AgAlTi2O6 (space group P31m) by DFT-r2SCAN → calculated density 5.08 g/cm^3, energy relative to the most stable decomposition products 64 meV atom⁻¹, cohesive energy per atom 6.09 eV/atom
(120) PtNiV2Si2 surface (space group Pmn2_1) by DFT-r2SCAN → WF 4.8 eV